First-principles data

- 4H-SiC(0001), with one H on each top Si atom, after adsorbing 2.0 HCl per nm², 0.98 nm² cell: r2SCAN+rVV10 (remark: a rebuilt layer, which a real surface needn't reach; from a provisional projection; on the hexagonally stacked one of this polytype's two terraces) mean ICOHP of the intact back bonds to C before the modification (surface Si bonded to 1 Cl of the added atoms) -7.02 eV, mean ICOHP of the intact back bonds to C after the modification (surface Si bonded to 1 Cl of the added atoms) -7.28 eV